HISS predicts that SnGe7 (space group I-42m) (remark: doubtful: the cell and its end members may not have kept one structure) has an alloy formation energy referenced to the I41/amd phases of tin and germanium of 19.86 meV/atom.